Computed values

According to r²SCAN shifted to the HSE06 gap, RbEuW2O8 [C2/c] has a direct absorption edge (α = 1 μm⁻¹) of 3.36 eV, a computed absorption onset relative to the band gap of 0.04 eV, a direct absorption edge (α = 10 μm⁻¹) of 3.68 eV, an optical absorption coefficient for vertical transitions at a wavelength of 589 nm of 0.00 per μm and an ideal solar cell efficiency for a 0.5 μm thick absorber with direct absorption only of 1.9 %. At the r2SCAN level, Pr2WC2 [P42/mnm] shows an absorptive part of the interband relative permittivity at 0.5 eV of 33, an absorptive part of the interband relative permittivity at 0.75 eV of 43, an absorptive part of the interband relative permittivity at 1 eV of 40, an absorptive part of the interband relative permittivity at 1.25 eV of 25, an absorptive part of the interband relative permittivity at 1.5 eV of 19 and an absorptive part of the interband relative permittivity at 2 eV of 15.